Simulation summary

At the rMS-RPBEl level, monoclinic Al5Ti2 (C2/m, no. 12) shows a calculated bandgap of 0.0 eV.
According to LAK, orthorhombic Tl2H2I3Br (Fmm2, no. 42) (biaxial ε∥ = +1%, (001) plane) has a calculated bandgap of 2.8 eV.
According to optB88-vdW, hexagonal Sc4C2SbAs (P-6m2, no. 187) has a calculated bandgap of 0.0 eV.
According to GW (G0W0 from r²SCAN), indium phosphide has a calculated bandgap of 1.3 eV. Experimentally, InP (F-43m) has a band gap of 1.3 eV (sphalerite).
According to GW (G0W0 from HSE06), monoclinic TaLaBa2O6 (C2/m, no. 12) (biaxial ε∥ = -1%, (001) plane) has a calculated bandgap of 5.5 eV.
At the HSE06 level, orthorhombic germanium (Cmcm, no. 63) shows a calculated bandgap of 0.7 eV.
According to HSE06, cubic W2PbBaO6 (Fm-3m, no. 225) has a calculated bandgap of 0.0 eV.
According to HSE06, monoclinic silver carbonate (+1.5% biaxial strain parallel to (010), zero out-of-plane strain) has a calculated bandgap of 2.1 eV. Experiment gives unstrained Ag2CO3 (monoclinic, P21/m) a band gap of 2.5 eV.
At the DD-RSH-CAM level, PNO (P32) shows a calculated bandgap of 9.0 eV.
According to DD-RSH-CAM, rhombohedral Mg2SrTeO6 (R-3, no. 148) (under 5 GPa) has a calculated bandgap of 7.3 eV.
At the HSE06 level, AlHf2N MAX phase shows a calculated bandgap of 0.0 eV.
At the HSE06 level, triclinic Sn2Hg3Cs2S8 (P-1, no. 2) shows a calculated bandgap of 2.8 eV.
At the r²SCAN-L level, MgPt2In (I4/mmm) (+3% biaxial strain in the (001) plane) shows a calculated bandgap of 0.0 eV.
According to HSE06, orthorhombic calcium peroxide (Immm, no. 71) (biaxial ε∥ = -0.75%, (100) plane) has a calculated bandgap of 4.1 eV.
According to HSE06, hexagonal Ga3Ni2Sr (P6/mmm, no. 191) has a calculated bandgap of 0.0 eV.
At the HSEsol level, hexagonal In3Ag4Cu (P-6m2, no. 187) shows a calculated bandgap of 0.0 eV.
According to MS-B86bl, IrAsO4 (I41md) has a calculated bandgap of 0.0 eV.
According to HSEsol, Nb2S (P4/nmm) (+3% uniaxial strain along [110]) has a calculated bandgap of 0.0 eV.
At the HSE06 level, Li3Tl2Br5 (C2/m) (-0.5% biaxial strain in the (001) plane) shows a calculated bandgap of 3.9 eV.
At the PBEsol level, tetragonal TaNdSbO (P4/nmm, no. 129) shows a calculated bandgap of 0.0 eV.
According to r²SCAN0, ScYO4 (Cm) has a calculated bandgap of 6.6 eV.
According to HSE06, BaLa2O4 (Cmcm) has a calculated bandgap of 4.0 eV.
At the HISS level, rhombohedral ordered In0.5Al0.5P0.75As0.25 (R3m, no. 160) (lattice fixed to that of In2Ga2P3As) shows a calculated bandgap of 1.7 eV.
At the HSE06 level, monoclinic ordered CsNaCdTe1.5Se0.5 (C2, no. 5) shows a calculated bandgap of 2.0 eV.